Calculated properties

[r2SCAN meta-GGA] Zr2HfN4 (Imma): bulk modulus = 220 GPa
[r2SCAN meta-GGA] Cs2Al2CH2Te3 (P2/c): bulk modulus = 16 GPa